DFT results

Compound, Space group, Functional, Reflectivity (450 nm) [%], Reflectivity (550 nm) [%], Reflectivity (633 nm) [%], Reflectivity (650 nm) [%]
tetragonal Mn₂Fe₃Zn, P4/mmm, r2SCAN, 57, 60, 62, 63